Computed values

* Ge₂Bi₂Se₅ [P3̄m1], 2D form, 1 layer: r2SCAN+rVV10 ionization energy 5.62 eV
* β-GaAlO3 [C2/m], (100) surface, 17.9 Å film: DFT-PBE ionization energy 7.07 eV
* Sc₂InN₃ [Immm], (001) slab, 19.4 Å film: DFT-PBE ionization energy 3.75 eV
* BiSb3Se6, neutral Bi-on-Sb antisite (site 1 of 3) in a sheet, 20-atom cell: DFT-r2SCAN ionization energy 5.66 eV
* wurtzite AlAs, (112̄0) slab, 16.0 Å film: DFT-PBE ionization energy 5.30 eV; vs experimental value: AlAs (F-43m): ionisation energy 6 eV
* layered perovskite KLaTiO₄, (100) slab, 5.7 Å film: r2SCAN+rVV10 ionization energy 4.46 eV
* Bi₂BrI₅ [Cm], 2D form, 2 layers: HSEsol (remark: doubtful) ionization energy 7.15 eV
* GaAlAsP [Cm], (010) surface, 5.9 Å film: DFT-r2SCAN ionization energy 5.62 eV